Simulation summary

[r2SCAN+U] NiAlTeO6 (space group P4_2nm): density = 5.75 g/cm³
[r2SCAN+rVV10] VW3Se8 (space group P-6m2): density = 8.22 g/cm³
[r2SCAN+rVV10] Ba4As (space group Fdd2): density = 3.75 g/cm³
[r2SCAN+rVV10] In4SnBi4 (space group I4/m): density = 9.09 g/cm³
[r²SCAN] Sr3Ca4Ag (space group P4/mmm): density = 2.58 g/cm³
[r2SCAN+U] FeGa2TeO8 (space group Cmmm): density = 6.05 g/cm³
[r²SCAN] La12Si6Bi (space group Im-3): density = 5.82 g/cm³
[r²SCAN] Ti5VSb2 (space group P-4m2): density = 6.40 g/cm³
[r²SCAN] TiNbPdAl (space group P4mm): density = 7.10 g/cm³
[r²SCAN] RbReO3S (space group P2_1/c): density = 4.46 g/cm³
[r²SCAN] Ti3NbZn4 (space group Pmmm): density = 6.70 g/cm³
[r2SCAN+rVV10] C10H10AgClN4O4S (space group P21212): density = 2.16 g/cm³
[r²SCAN] UGa2 (space group P6/mmm): density = 9.82 g/cm³; vs measured: density = 10.3 g/cm³ (AlB2 type, 298 K, X-ray density, X-ray diffraction)
[r²SCAN] Ru2TaGe (space group I4/mmm): density = 12.8 g/cm³
[r2SCAN+rVV10] MgIn3Bi2 (space group I4_1/amd): density = 7.75 g/cm³
[r2SCAN+rVV10] CsTlBr3 (space group R-3): density = 5.01 g/cm³
[r2SCAN+rVV10] C6H8CuIN2 (space group P2_1/c) (remark: elastically unstable): density = 2.47 g/cm³
[r2SCAN+rVV10] WMo2Se6 (space group P3m1): density = 7.37 g/cm³
[r²SCAN] CdTiO3 (space group Pmc2_1): density = 6.28 g/cm³; vs measured: CdTiO3 (orthorhombic, Pnma): density = 6.5 g/cm³ (298 K)
[r²SCAN] RbPb2P5O15 (space group Pc): density = 4.51 g/cm³
[r2SCAN+U] InCrF5 (space group Immm): density = 4.09 g/cm³
[r²SCAN] Ta2NiRh2 (space group Cmc2_1): density = 13.9 g/cm³
[r2SCAN+U] ZnCoP2O7 (space group C2): density = 4.17 g/cm³
[r²SCAN] NbMn4Pt (space group F-43m): density = 10.1 g/cm³